{"formula": "gaseous Mo(CO)4(N2)⁻", "case": "doublet, anion of: tetracarbonyl(dinitrogen)molybdenum", "xc": "ωB97X-D3(BJ)", "Hirshfeld spin pop. per CO ligand (max)": 0.20, "Hirshfeld spin population on the dinitrogen ligand": 0.17}
{"formula": "zinc-blende ZnS(110), with one H2S for each top Zn, a third of them split into SH and H", "case": "reaction S-H* + SiMe3(NMe2) → S-SiMe3* + HNMe2 (first ligand exchange), lateral cell area of 1.22 nm²", "xc": "HSE06-D3(BJ)//r2SCAN+rVV10", "remark": "r2SCAN+rVV10 missed its lab check on barriers; a barrierless path may exist; a higher saddle may lie on the way; a lower path may exist; the reference surface relaxed to a lower form; the saddle covers only a later part of the step", "Ea (relative to the path's starting point) [eV]": 2.88, "apparent activation energy (TS relative to the separated reactants) [eV]": 1.87, "Ea,rev (from adsorbed products) [eV]": 1.10, "energetic span of the reaction path, desorption included (largest rise from any state to a later one) [eV]": 2.88}
{"formula": "2H-MoSe2 (P63/mmc) with Ta on 3.12% of the Mo sites (5.0×10²⁰ cm⁻³)", "case": "bulk layered crystal, periodic array of neutral dopants, at the undoped r2SCAN+rVV10 lattice, no spin-orbit coupling", "xc": "LAK on r2SCAN+rVV10 geometries", "remark": "not checked against measurements", "change in VBM energy due to doping, with the host atom cores as reference [eV]": 0.058, "band-unfolding weight of the VBM state [%]": 96, "Ta-projected weight of the valence-band edge [%]": 2.4, "shift of the conduction band minimum on doping, referenced to the host atomic cores [eV]": 0.027, "Bloch spectral weight of the CB edge [%]": 98, "Ta character of the CBM [%]": 0.4}
{"formula": "[AsO3(OH)]²⁻ anion in water", "case": "singlet with a tetrahedral ligand arrangement", "xc": "ωB97M-V/SMD//B3LYP-D4 with no outer waters", "IAO charge on As [e]": 2.05, "average partial charge on an oxo oxygen atom from intrinsic atomic orbital analysis [e]": -1.18, "q_IAO(OH ligand) [e]": -0.51, "q_IAO(most positive H) [e]": 0.404}
{"formula": "gaseous HfCl2(OAc)", "case": "name: (acetato)dichlorohafnium", "xc": "ωB97M-V//ωB97X-D3(BJ)", "remark": "not checked against measurements", "IP_ad [eV]": 6.32}
{"formula": "NiCl2(10-14)", "case": "reaction Ni(Me2amd)* + Cl* + H(Me2amd)(g) → Ni(Me2amd)2* + HCl(g) (Me2amd = N,N'-dimethylacetamidinate) at a top Ni atom (originally bonded to 5 Cl), A = 1.44 nm² per surface cell", "xc": "HSE06-D3(BJ)//r2SCAN+rVV10", "remark": "not checked against measurements", "reaction energy of ligand uptake [eV]": 0.41}
{"formula": "β-Si3N4(0001) with 6.0 OH and 6.0 NH per nm²", "case": "recoil ejection of H from the surface, kick along the outward normal to the H atom, which has 1 H-O bond to the surface and lies 0.07 Å below the highest atom, 1.50 nm² cell at 0 K, one trajectory after a recoil of 7.51 eV", "xc": "r2SCAN molecular dynamics", "atomic-sphere-projected spin magnetic moment of the hydrogen at 1.43 fs into the trajectory [Bohr magnetons]": 0.00, "atomic-sphere-projected spin magnetic moment of the hydrogen at 2.99 fs into the trajectory [Bohr magnetons]": 0.00, "atomic-sphere-projected spin magnetic moment of the hydrogen at 4.86 fs into the trajectory [Bohr magnetons]": 0.00, "atomic-sphere-projected spin magnetic moment of the hydrogen at 8.01 fs into the trajectory [Bohr magnetons]": 0.30, "atomic-sphere-projected spin magnetic moment of the hydrogen at 12.76 fs into the trajectory [Bohr magnetons]": 0.37}
{"formula": "gas-phase dissociative electron attachment e⁻ + YCl2(SMe) → YCl2⁻ + SMe", "xc": "B2GP-PLYP-D3(BJ)//ωB97X-D3(BJ)", "remark": "not checked against measurements", "Eth (thermochemical, 0 K) [eV]": 2.20}
{"formula": "bare (-111) surface of monoclinic HfO2", "case": "O atom (bonded to H and C, and to Hf of the surface) of intact adsorbed acetic acid, coverage 0.76 × 10¹⁴ cm⁻²", "xc": "PBEsol ΔSCF on r2SCAN+rVV10 geometries", "remark": "not checked against measurements; at best metastable, as a reacted form is lower", "O 1s core-level shift (CLS) from the O with H and C as bonded neighbors in an isolated AcOH molecule [eV]": -2.03}
{"formula": "surface reaction WCl6(ads) + Si(ads) → WCl5(ads) + SiCl(ads) on W(110)", "xc": "harmonic transition-state theory on r2SCAN+rVV10//rev-vdW-DF2", "remark": "the same calculation in rev-vdW-DF2 missed its lab check on barriers; the path may rise further; only an estimate, as no saddle converged", "200 °C forward rate constant per site at unit coverages, log10(k/s⁻¹)": 11.0, "300 °C forward rate constant per site at unit coverages, log10(k/s⁻¹)": 11.2, "400 °C forward rate constant per site at unit coverages, log10(k/s⁻¹)": 11.3, "log10 of the reverse rate constant in s⁻¹ at 300 °C, per site at unit coverages": -17.8}
{"formula": "interstitial O in a stack of monoclinic HfO2(010) between W(110) electrodes with 5.6 more O per nm²", "case": "3.5 Å inside the electrode from interface 1, 9.4×10¹³ per cm²", "xc": "DFT-r2SCAN", "remark": "one site in one model; includes a wider rearrangement of the stack; only its sign was checked against measurements", "electron Schottky barrier shift (positive if the effective work function rises) [eV]": 0.00}
{"formula": "bare Mo(110)", "case": "O atom (bonded to Ru) of intact adsorbed RuO4, coverage 0.89 per nm²", "xc": "r2SCAN on r2SCAN+rVV10 geometries", "remark": "partly dissociated, with a bond stretched by over 18%; at best metastable, as a reacted form is lower; a charge-transfer final state, so the main line may lie higher", "O Bader charge (core-hole state, incl. hole charge) [e]": -0.52, "Bader electron gain ΔN of the adsorbate in response to core ionization (overestimates the transferred charge)": 0.95}
{"formula": "alpha-quartz SiO2", "sg": "P3221", "case": "F on O's site next to Hf on Si's site, charge +1, atom: Hf with 6 O at 1.89 to 2.84 Å, part of the defect", "xc": "DFT-r2SCAN", "QTAIM atomic charge of Hf in the ground state [e]": 2.60}
{"formula": "Cu", "sg": "Fm-3m", "case": "pair of substitutional molybdenum (replacing copper) and interstitial hydrogen atoms, supercell of 108 sites, pair distance 3.22 Å, 3 shared host neighbours, H with 6 neighbouring Cu", "xc": "DFT-r2SCAN", "change in relaxation volume upon pair formation [Å³]": 0.2, "max. displacement of a matrix atom [Å]": 0.06, "Bader charge on Mo [e]": 0.54, "minimum Mo-Cu distance [Å]": 2.55, "displacement of Mo from the ideal lattice site [Å]": 0.05, "Bader charge on H [e]": -0.26}
{"formula": "a-InGaZnO4 with OH coverage of 6.9 nm⁻²", "case": "surface Zn atom (bonded to 4 O; 2.5 Å below the adsorbate-free surface's top heavy atom) beside reacted ClF3 (split into ClF2O (with O from the slab, on In) and F (on In)), coverage 0.86 × 10¹⁴ cm⁻²", "xc": "PBEsol ΔSCF on r2SCAN+rVV10 geometries", "remark": "its lab check passed, but had no case like this; one small patch, and a learned potential made the glass; the surface is metastable, as it has a lower form; other products may be lower", "ΔBE(Zn 2p3/2) vs. the substrate peak [eV]": 0.30}
{"formula": "the gas-phase ion-pair formation e⁻ + SnEt2Cl2 → SnEt2Cl⁺ + Cl⁻ + e⁻", "xc": "PBE0-D3(BJ)//ωB97X-D3(BJ)", "remark": "not checked against measurements", "Eth (thermochemical, 0 K) [eV]": 7.22}